Calculated properties

| Crystal | System | Theory | Remark | Result |
|---|---|---|---|---|
| substitutional Ag on the Ti site in amorphous Ti$_{38}$B$_{25}$N$_{37}$ | unweighted average over sites | PBEsol on r²SCAN geometries | not checked against measurements; a learned potential made the glass; only 2 sites gave a value; sites were chosen for an easy hop of the host's atom | impurity–vacancy binding energy with a neighboring V_Ti (positive values mean attraction) 0.28 eV |
| substitutional W on the Ti site in amorphous Ti$_{42}$Si$_8$N$_{50}$ | unweighted average over sites | r2SCAN meta-GGA | not checked against measurements; a learned potential made the glass; sites were chosen for an easy hop of the host's atom | impurity–vacancy binding energy with a neighboring V_Ti (positive values mean attraction) 0.02 eV; ΔE‡ for the hop into a neighboring Ti vacancy 1.66 eV |
| substitutional Ru on the Ti site in amorphous TiSi | unweighted average over sites | RPBE on r²SCAN geometries | not checked against measurements; a learned potential made the glass; some hops differ from the host atom's; sites were chosen for an easy hop of the host's atom | impurity–vacancy binding energy with a neighboring V_Ti (positive values mean attraction) -0.15 eV; vacancy-hop activation energy relative to Ti self-diffusion (migration barrier difference minus binding energy) 0.13 eV |
| substitutional Ru on the Ti site in amorphous TiB$_2$ | unweighted average over sites | r2SCAN meta-GGA | not checked against measurements; a learned potential made the glass; some hops differ from the host atom's; sites were chosen for an easy hop of the host's atom | impurity–vacancy binding energy with a neighboring V_Ti (positive values mean attraction) 0.00 eV; vacancy-hop activation energy relative to Ti self-diffusion (migration barrier difference minus binding energy) -0.05 eV |
| Ag on Ti's site in amorphous TiN | mean over sites | r2SCAN meta-GGA | not checked against measurements; a learned potential made the glass; some hops differ from the host atom's; sites were chosen for an easy hop of the host's atom | impurity–vacancy binding energy with a neighboring V_Ti (positive values mean attraction) -0.15 eV |
| substitutional Zr on the Ti site in amorphous Ti$_{42}$C$_{17}$N$_{41}$ | unweighted average over sites | r2SCAN meta-GGA | not checked against measurements; a learned potential made the glass; some hops differ from the host atom's; sites were chosen for an easy hop of the host's atom | impurity–vacancy binding energy with a neighboring V_Ti (positive values mean attraction) 0.26 eV; vacancy-hop activation energy relative to Ti self-diffusion (migration barrier difference minus binding energy) -0.62 eV |
| substitutional Sb on the Ti site in amorphous Ti$_{42}$C$_{17}$N$_{41}$ | unweighted average over sites | RPBE on r²SCAN geometries | not checked against measurements; a learned potential made the glass; some hops differ from the host atom's; sites were chosen for an easy hop of the host's atom | impurity–vacancy binding energy with a neighboring V_Ti (positive values mean attraction) 0.97 eV; vacancy-hop activation energy relative to Ti self-diffusion (migration barrier difference minus binding energy) -1.43 eV |
| substitutional Cu on the Ti site in amorphous TiSi | unweighted average over sites | RPBE on r²SCAN geometries | not checked against measurements; a learned potential made the glass; some hops differ from the host atom's; sites were chosen for an easy hop of the host's atom | impurity–vacancy binding energy with a neighboring V_Ti (positive values mean attraction) -0.08 eV |